Simulation summary

a mean-field microkinetic model on optB88-vdW//rev-vdW-DF2 (worse than guessing on published processes) run on thermal ALD Rh on Rh(111), pulse sequence [RhCl(PF3)2]2 → O2 → CH3OH, doses: 10 Pa for 2 s then 100 Pa for 10 s then 100 Pa for 10 s, with 5 s purges (remark: this model missed its lab check; unlimited, CVD-like growth from an endless supply of gas, with solid RhO2 favoured) finished: net Rh GPC at 400 °C = 0.29 atoms/nm²
a mean-field microkinetic model on r2SCAN+rVV10//rev-vdW-DF2 (worse than guessing on published processes) run on Rh(acac)3/SiH4 thermal ALD process for RhSi on Si-terminated RhSi(011) (MnP structure, b < a < c), doses: 10 Pa for 2 s then 100 Pa for 10 s, with 5 s purges, acac: acetylacetonate (remark: this model missed its lab check; growth from the precursor alone may be false; the model has no sink for the precursor's carbon, so any that stays limits growth; no growth of RhSi, with solid C favoured; that may be false, as this functional puts deposition too far uphill; not yet steady) finished: net Rh GPC at 200 °C = 0.00 atoms/nm², net Si GPC at 200 °C = 0.00 atoms/nm²